Calculated properties

* c-boron arsenide, vacancy–H complex (Vac_As–H_i), charge +1, C3v symmetry: RPBE at r²SCAN's lattice bond length H-B (at the defect, 64-site cell, one k-point) 1.209 Å